First-principles data

Within r²SCAN, a neutral Mg-on-Mo antisite in MgMo2Si2 [P4/mbm] (30-atom cell) is found to have a mean outward displacement of first-shell atoms from the defect site of 0.040 Å and a maximum change in position of a host atom of 0.045 Å.